Simulation summary

With r²SCAN+rVV10, we obtain for MgSb2I2 (space group R-3m) a magnetic moment per atom of 0.0 μ_B/atom.